DFT results

AlAs₂B (110) (C2/m), d_slab = 10.5 Å; DFT (LDA); calculated band gap 0.00 eV
CoCu₂ (P-3m1); MEAM (force field); incompressibility 174 GPa
gamma-Nb4N3 (I4/mmm), O substituting for N (site 1 of 2), 16.7% O; PBE+D2; DOS within ~0.4 eV of EF 0.373 states/eV per atom
CInNbTi (11-20) (P-6m2), d_slab = 6.3 Å; DFT (r2SCAN) (remark: doubtful: it includes the strain energy of another functional's geometry); specific surface energy 2.27 J/m^2
GaO₃Sc (R32); MACE-MPA-0 (machine-learned potential); incompressibility 177 GPa
OPaS (F-43m), nitrogen on the sulfur site, 1 in every 8 substituted; DFT (r2SCAN); substitutional energy -3.18 eV
Li3NbS4 (P-43m), Cu substituting for Li, 1 in 12; hybrid DFT (HSE06); calculated widest gap in the density of states around EF 3.357 eV; calculated E_gap (HOMO-LUMO) 3.357 eV
β-diniobium nitride (P-31m), boron on the nitrogen site (site 2 of 2), 11.1% B substitution; DFT-PBEsol; DOS within ~0.4 eV of EF 0.384 states/eV per atom
ordered GaAs₀.₅Sb₀.₅ (P3m1); r²SCAN+D3(BJ)-ATM; average volume per atom 25.5 Å3/atom
Cs2LiVS4 (Fddd), (100) surface, 5.8 Å film; MACE-MPA-0 (machine-learned potential); specific surface energy 0.66 J/m^2
cubic boron arsenide (110) (F-43m), d_slab = 11.8 Å; DFT (LDA) (remark: doubtful: it includes the strain energy of another functional's geometry); specific surface energy 1.83 J/m^2
beta-AsPd₂ (10-10), d_slab = 11.6 Å; DFT-PBEsol; E_vac − EF 4.87 eV